First-principles data

| Compound | Space group | System | Method | Remark | Result |
|---|---|---|---|---|---|
| a-SiO2 terminated by OH at an areal density of 4.1 nm⁻² | - | band of the bend of OH bonded to Si (mixed with the Si-O stretch of OH bonded to Si; the 3rd highest in wavenumber of 3 such; one mode per cell) at the reacting site after the step O-H* + SiMe3(NC4H8) → O-SiMe2(NC4H8)* + CH4, 1.5 nm² supercell | rev-vdW-DF2 | such values missed their lab check in r2SCAN+rVV10; one small patch, and a learned potential made the glass; the product may have lower forms | harmonic vibrational wavenumber ν̃ 1056 cm-1 |
| HfZrO4 | Pc | Ga on Hf's site next to La on Hf's site, polar orthorhombic phase, Hf and Zr in alternate (001) planes, charge -2, atom: O with 1 Ga at 1.91 Å, 1 Zr at 2.04 Å and 1 La at 2.30 Å, 1.9 Å from the defect | r²SCAN ΔSCF | such values missed their lab check | ΔEB(O 1s) relative to the same site in the perfect lattice -0.51 eV; O 1s core-level binding energy shift relative to the average over O sites in the perfect crystal -0.73 eV; initial-state contribution to the O 1s core-level shift relative to the same site in the perfect crystal -0.41 eV; final-state contribution to the O 1s core-level shift relative to the same site in the perfect crystal -0.10 eV |